Calculated properties

| Compound | Symmetry | System | Method | Calculated largest eigenvalue gap in the neighborhood of the Fermi level [eV] | Calculated electronic gap between occupied and empty levels [eV] |
|---|---|---|---|---|---|
| TiSn3S5Se3 | Pm | Zr substituting for Ti, 1 in 4 | M06-SX | 0.667 | 0.667 |